First-principles data

Ge2PtS2Te2 (C2/m, monoclinic) by BEEF-vdW (remark: doubtful: the gap is so narrow that the bands may be inverted) -> electron effective mass 0.16 m₀
LiCuAl2Se4 (I-42m, tetragonal) by PBEsol+D3 -> electron effective mass 0.18 m₀
SrAgAuSiTe3Se (P1) by LDA -> electron effective mass 0.40 m₀
BaSr3Ge2As4 (P21, monoclinic) by r²SCAN -> electron effective mass 0.46 m₀
Rb2TeBr2Cl2I2 (C2/m) by PBEsol (remark: doubtful) -> electron effective mass 0.48 m₀
Ga4Se3S (Pmc21, orthorhombic) by LDA -> electron effective mass 0.14 m₀
Be2Si2AsP3 (Pm, monoclinic) by rSCAN (remark: doubtful: the gap is so narrow that the bands may be inverted) -> electron effective mass 0.35 m₀
CdI2-type CaI2 (P-3m1, trigonal), free-standing 2D crystal, 4 layers by LDA -> electron effective mass 0.60 m₀
BaSeP2O8 (C2/m, monoclinic) by sX-LDA (remark: doubtful) -> electron effective mass 0.96 m₀
Ba3SeTe2 (P-3m1, trigonal) by PBEsol -> electron effective mass 0.36 m₀
NaLiNb2Se4 (P-3m1, trigonal) by SOGGA -> electron effective mass 0.55 m₀
BaMgO2 (Pnma, orthorhombic) by HISS+SOC -> electron effective mass 0.52 m₀
MgAg2SiTe4 (I-42m, tetragonal) by LDA -> electron effective mass 0.07 m₀
Rb2TiCl4Br2 (I4/mmm, tetragonal) by r2SCAN+D3(BJ)-ATM (remark: doubtful) -> electron effective mass 2.26 m₀
Cs2K4I5Br (Amm2, orthorhombic) by r2SCAN+D4 -> electron effective mass 0.36 m₀
MgZrIrIn (F-43m, cubic) by LDA -> electron effective mass 1.00 m₀
SrCuTaS4 (P21/m, monoclinic) by r²SCAN (remark: doubtful) -> electron effective mass 1.59 m₀
CdBr2 (R-3m, rhombohedral), free-standing 2D crystal, 1 layer by r2SCAN+rVV10 -> electron effective mass 0.37 m₀
InGa2Al3P6 (R3, rhombohedral) by PBEsol -> electron effective mass 0.29 m₀
CdZn4S4Te (C2) by PBEsol -> electron effective mass 0.13 m₀
Zn3As2O8 (P-1, triclinic) by SCAN+rVV10 -> electron effective mass 0.32 m₀
ZnHgSeTe (C2) by r²SCAN -> electron effective mass 0.04 m₀
CsRbLiSb (P21/m, monoclinic) by rMGGAC -> electron effective mass 0.72 m₀
Na2CuCaYS4 (P-42m) by r²SCAN -> electron effective mass 0.52 m₀